Calculated properties

interstitial molecular O2 in low-density amorphous InGaZnO4 (ρ = 5.53 g/cm³), at a site beside a void where it rests at charge 0 as a triplet O2 molecule, with O bonded to no metal, and O bonded to no metal; DFT (r2SCAN) (remark: a learned potential made the glass; not checked against measurements, and a related check on crystals missed; one site in one model); U_eff: 0.25 eV
O interstitial near the amorphous HfO2/amorphous SiO2 interface, 1.8 Å into the amorphous HfO2 from interface 2, bonded to 4 Hf at charge +2, bonded to 2 Hf + 1 Si at charge -2; HISS (remark: one site in one model; includes a wider rearrangement of the stack; the defect moves or rebonds away from this site; not converged with the cell's size; its depth differs with its charge; the same calculation in HSE06 missed its lab check); effective Hubbard correlation energy U of the defect at charge -1: -1.44 eV
interstitial O2 molecule in amorphous In-Ga-Zn oxide (In:Ga:Zn = 4:1:1), at a site beside a void where it rests at charge 0 as a triplet O2 molecule, with O bonded to no metal, and O bonded to no metal; HISS (remark: a learned potential made the glass; not checked against measurements, and a related check on crystals missed; one site in one model); U_eff: 0.24 eV
substitutional nitrogen impurity (N_O) in amorphous In-Ga-Zn-O of composition In:Ga:Zn = 2:1:2, at an O site originally bonded to Zn at 2.03 Å, Zn at 2.08 Å, In at 2.11 Å, In at 2.25 Å; DFT (r2SCAN) (remark: a learned potential made the glass; not checked against measurements, and a related check on crystals missed; a single hole may be bound too weakly; one site in one model; in a larger cell the conduction band may take its electrons); U_eff: 0.07 eV
O interstitial near the amorphous Al2O3/amorphous InGa3Zn2O8 interface, 1.6 Å into the amorphous InGa3Zn2O8 from interface 2, bonded to 1 O at charge +2, bonded to 2 Ga + 1 Zn at charge -2; hybrid DFT (HSE06) (remark: one site in one model; includes a wider rearrangement of the stack; not converged with the cell's size; this method missed its lab check); effective Hubbard correlation energy U of the defect at charge +1: 0.37 eV
defect of charge +2 consisting of holes self-trapped as a peroxide in non-crystalline Ga2O3, on atoms within a few Å of an O site at the top of the valence band, originally bonded to Ga at 1.84 Å, Ga at 1.92 Å, Ga at 2.11 Å; DFT (r2SCAN) (remark: a learned potential made the glass; not checked against measurements, and a related check on crystals missed; a single hole may be bound too weakly; one site in one model; a lower form of another sort isn't counted; the holes would rather be in the valence band); U_eff: -0.58 eV
O interstitial in amorphous In-Ga-Zn-O (In:Ga:Zn = 10:1:1), at a site where it rests at charge 0 as a peroxide ion, with O bonded to In at 2.12 Å, Ga at 2.15 Å, and O bonded to In at 2.17 Å, In at 2.18 Å; HSE06 (relaxed in HSE06) (remark: a learned potential made the glass; not checked against measurements, and a related check on crystals missed; one site in one model; a lower form of another sort isn't counted); U_eff: -0.67 eV
vacant O site near the boundary between non-crystalline Al2O3 and non-crystalline In3GaZn2O8, 0.4 Å into the amorphous Al2O3 from interface 1, at a site bonded to 3 Al; HISS (remark: one site in one model; not converged with the cell's size; a lower structure may be missing; the same calculation in HSE06 missed its lab check); effective Hubbard correlation energy U of the defect at charge +1: -2.15 eV
an O vacancy near the interface of amorphous HfO2 on amorphous In2O3, 6.5 Å into the amorphous In2O3 from interface 1, at a site bonded to 4 In; hybrid DFT (HSE06) (remark: one site in one model; a charge may be bound only by the small cell; a lower structure may be missing; this method missed its lab check); effective Hubbard correlation energy U of the defect at charge +1: -0.05 eV
near-interface V_As at the cation-terminated In0.5Ga0.5As(001)/Al2O3 interface, 4.8 Å into the In0.5Ga0.5As from interface 2, the lower cation-terminated (001) face of In0.5Ga0.5As against Al2O3, at a site bonded to 2 Ga + 2 In; DFT (r2SCAN) (remark: one site in one model; the same calculation in HSE06 missed its lab check); effective Hubbard correlation energy U of the defect at charge +2: -0.57 eV; effective Hubbard correlation energy U of the defect at charge +1: 1.15 eV; effective Hubbard correlation energy U of the defect at charge 0: -0.19 eV
interstitial O in non-crystalline In-Ga oxide of metal ratio In:Ga = 1:5, at a site where it rests at charge 0 as a peroxide ion, with O bonded to Ga at 1.88 Å, In at 2.13 Å, and O bonded to Ga at 1.86 Å; HISS (remark: a learned potential made the glass; not checked against measurements, and a related check on crystals missed; a single hole may be bound too weakly; one site in one model; includes a lasting rearrangement of the glass); U_eff: -0.77 eV
interstitial H near the SiO2/Si(110) interface, 1.5 Å into the Si from interface 1, bonded to 2 Si at charge +1, bonded to 1 Si at charge -1; TASK (remark: one site in one model; its depth differs with its charge; the same calculation in HSE06 missed its lab check); effective Hubbard correlation energy U of the defect at charge 0: -0.62 eV
interstitial O in amorphous In-Ga-Zn oxide (In:Ga:Zn = 1:1:2), at a site where it rests at charge 0 as a peroxide ion, with O bonded to Ga at 2.14 Å, Zn at 2.16 Å, In at 2.22 Å, and O bonded to Ga at 1.91 Å, Zn at 2.10 Å, Zn at 2.11 Å; DD-PBE0 (remark: a learned potential made the glass; not checked against measurements, and a related check on crystals missed; a single hole may be bound too weakly; one site in one model); U_eff: -0.82 eV
interstitial O2 molecule in amorphous In-Ga-Zn oxide (In:Ga:Zn = 2:1:1), at a site beside a void where it rests at charge 0 as a triplet O2 molecule, with O bonded to Zn at 2.43 Å, and O bonded to no metal; DD-PBE0 (remark: a learned potential made the glass; not checked against measurements, and a related check on crystals missed; one site in one model); U_eff: -0.72 eV
V_N near the interfaces of SiO2 on polar-terminated GaN, 1.3 Å into the GaN from interface 1, the Ga face, (0001), of GaN against SiO2, at a site bonded to 4 Ga; TASK (remark: one site in one model; the defect moves or rebonds away from this site; includes a wider rearrangement of the stack; the same calculation in HSE06 missed its lab check); effective Hubbard correlation energy U of the defect at charge 0: 0.65 eV; effective Hubbard correlation energy U of the defect at charge -1: 0.96 eV; effective Hubbard correlation energy U of the defect at charge -2: 0.03 eV
N on O's site in amorphous In-Ga-Zn oxide (In:Ga:Zn = 2:3:1), at an O site originally bonded to Ga at 1.85 Å, Ga at 2.02 Å, In at 2.09 Å; HSE06 (relaxed in HSE06) (remark: a learned potential made the glass; not checked against measurements, and a related check on crystals missed; one site in one model; includes a lasting rearrangement of the glass); U_eff: -0.33 eV
substitutional nitrogen impurity (N_O) in amorphous In-Ga-Zn-O of composition In:Ga:Zn = 3:2:1, at an O site originally bonded to Ga at 1.89 Å, Zn at 1.94 Å, In at 2.18 Å, In at 2.49 Å; HSE06 (relaxed in HSE06) (remark: a learned potential made the glass; not checked against measurements, and a related check on crystals missed; one site in one model); U_eff: 0.00 eV
interstitial O2 molecule in amorphous In-Ga-Zn oxide (In:Ga:Zn = 3:1:1), at a site beside a void where it rests at charge 0 as a triplet O2 molecule, with O bonded to no metal, and O bonded to no metal; hybrid DFT (HSE06) (remark: a learned potential made the glass; not checked against measurements, and a related check on crystals missed; one site in one model; includes a lasting rearrangement of the glass); U_eff: -0.04 eV
Ge vacancy near the interface of pseudomorphic Si0.75Ge0.25 on Si(001), 7.6 Å into the Si0.75Ge0.25 from interface 1, at a site bonded to 2 Ge + 2 Si; TASK (remark: one site in one model; a nearby site is lower; a lower state of another sort isn't counted; the same calculation in HSE06 missed its lab check); effective Hubbard correlation energy U of the defect at charge -1: -0.01 eV
interstitial H near the interfaces of the HfO2/SiO2 stack on Si(110), 1.7 Å into the amorphous SiO2 from interface 4, the lower (110) face of Si against SiO2, bonded to 1 O at charge +1, bonded to 2 Hf at charge -1; HISS (remark: one site in one model; the H stays a proton, with its electrons on the stack's own atoms; a charge may be bound only by the small cell; its depth differs with its charge; the same calculation in HSE06 missed its lab check); effective Hubbard correlation energy U of the defect at charge 0: -1.24 eV
interface-adjacent O vacancy in the SiO2/4H-SiC(11-20) heterostructure, 4.9 Å into the amorphous SiO2 from interface 1, at a site bonded to 2 Si; HISS (remark: one site in one model; not converged with the cell's size; the same calculation in HSE06 missed its lab check); effective Hubbard correlation energy U of the defect at charge +1: -1.32 eV
a Ge dangling bond (backed by two Si and one Ge) near the interface of SiO2 on relaxed Si0.5Ge0.5(001), 0.5 Å into the Si0.5Ge0.5 from interface 2; DFT (r2SCAN) (remark: one site in one model; the same calculation in HSE06 failed its lab check on Si and SiC); effective Hubbard correlation energy U of the defect at charge 0: 0.62 eV
defect of charge +2 consisting of holes self-trapped as a peroxide in non-crystalline In2O3, on atoms within a few Å of an O site at the top of the valence band, originally bonded to In at 2.05 Å, In at 2.07 Å, In at 2.08 Å; HSE06 (relaxed in HSE06) (remark: a learned potential made the glass; not checked against measurements, and a related check on crystals missed; one site in one model; includes a lasting rearrangement of the glass); U_eff: -0.53 eV
an interstitial O2 molecule in amorphous Ga-Zn oxide (Ga:Zn = 2:1), at a site beside a void where it rests at charge 0 as a triplet O2 molecule, with O bonded to no metal, and O bonded to no metal; HSE06 (relaxed in HSE06) (remark: a learned potential made the glass; not checked against measurements, and a related check on crystals missed; one site in one model); U_eff: -0.17 eV
substitutional nitrogen impurity (N_O) in amorphous In-Ga-Zn-O of composition In:Ga:Zn = 2:2:1, at an O site originally bonded to Ga at 1.83 Å, Ga at 1.87 Å, In at 2.19 Å; DD-PBE0 (remark: a learned potential made the glass; not checked against measurements, and a related check on crystals missed; a single hole may be bound too weakly; one site in one model); U_eff: 0.22 eV
interstitial O2 molecule in amorphous In-Ga-Zn oxide (In:Ga:Zn = 3:1:2), at a site beside a void where it rests at charge 0 as a triplet O2 molecule, with O bonded to no metal, and O bonded to no metal; hybrid DFT (HSE06) (remark: a learned potential made the glass; not checked against measurements, and a related check on crystals missed; one site in one model); U_eff: 0.49 eV
interstitial H near the interface of orthorhombic Hf0.5Zr0.5O2(100) on amorphous SiO2, 0.9 Å into the amorphous SiO2 from interface 1, bonded to 1 O at charge +1, bonded to 1 Si at charge -1; DFT (r2SCAN) (remark: one site in one model; the H stays a proton, with its electrons on the stack's own atoms; the same calculation in HSE06 missed its lab check); effective Hubbard correlation energy U of the defect at charge 0: -3.05 eV
an interstitial O2 molecule in amorphous In-Ga-Zn oxide (In:Ga:Zn = 4:2:3), at a site beside a void where it rests at charge 0 as a triplet O2 molecule, with O bonded to In at 2.51 Å, In at 2.64 Å, and O bonded to no metal; hybrid DFT (HSE06) (remark: a learned potential made the glass; not checked against measurements, and a related check on crystals missed; one site in one model); U_eff: 0.59 eV
substitutional nitrogen impurity (N_O) in amorphous In-Ga-Zn-O of composition In:Ga:Zn = 1:1:4, at an O site originally bonded to Ga at 1.84 Å, Ga at 1.88 Å, Zn at 2.02 Å, Zn at 2.25 Å; DFT (r2SCAN) (remark: a learned potential made the glass; not checked against measurements, and a related check on crystals missed; a single hole may be bound too weakly; one site in one model; includes a lasting rearrangement of the glass); U_eff: -0.20 eV
H interstitial near the amorphous ZrO2/amorphous Al2O3 interface, 0.6 Å into the amorphous Al2O3 from interface 1, bonded to 1 O at charge +1, bonded to 1 Al + 1 Zr at charge -1; hybrid DFT (HSE06) (remark: one site in one model; the H stays a proton, with its electrons on the stack's own atoms; this method missed its lab check); effective Hubbard correlation energy U of the defect at charge 0: -1.69 eV
nitrogen substituting for oxygen in amorphous indium gallium oxide with In:Ga = 2:1, at an O site originally bonded to Ga at 1.85 Å, In at 2.07 Å, In at 2.11 Å; HSE06 (relaxed in HSE06) (remark: a learned potential made the glass; not checked against measurements, and a related check on crystals missed; one site in one model; may include the glass's own relaxation); U_eff: 0.64 eV
an O vacancy near the interface of amorphous SiO2 on amorphous InGaZnO4, 4.3 Å into the amorphous InGaZnO4 from interface 2, at a site bonded to 4 Zn; hybrid DFT (HSE06) (remark: one site in one model; a nearby site is lower; a lower state of another sort isn't counted; includes a wider rearrangement of the stack; not converged with the cell's size; a lower structure may be missing; this method missed its lab check); effective Hubbard correlation energy U of the defect at charge +1: -0.60 eV